First-principles data

Q: What does DD-PBE0 on HSE06 geometries give for a Pt_Mg center in MgO (charge +1, spin 1/2, about D4h symmetry)?
A: The sum of Mg atomic spin populations is 0.01 electrons, the sum of O atomic spin populations is 0.36 electrons and the sum of Pt atomic spin populations is 0.63 electrons.